Simulation summary

Crystal; Space group; Method; Theoretical VBM–CBM gap [eV]
SrB2C2; No. 140; HSE; 0.8